{"formula": "Ga3 Ti2 Zr3", "sg": "P63/mcm", "xc": "r2SCAN", "remark": "the magnetic order is undecided", "largest local moment [μB]": 0.59, "saturation magnetisation μ_0M_s [T]": 0.14, "unsigned degree of spin polarisation at EF [%]": 46, "energy of the lowest non-ferromagnetic order relative to the ferromagnetic state [meV per magnetic atom]": 1}
{"formula": "RbF2", "sg": "I4/mmm", "xc": "PBE0", "largest local moment [μB]": 0.48, "saturation magnetisation μ_0M_s [T]": 0.00, "energy of the lowest non-ferromagnetic order relative to the ferromagnetic state [meV per magnetic atom]": 0.0}
{"formula": "Cu1 H6 Sr2", "sg": "I4/mmm", "xc": "r2SCAN", "magnetic moment per atom [μB/atom]": 0.00}
{"formula": "Si2H6ClF", "sg": "Pc", "xc": "r2SCAN+D4", "magnetic moment per atom [μB/atom]": 0.00}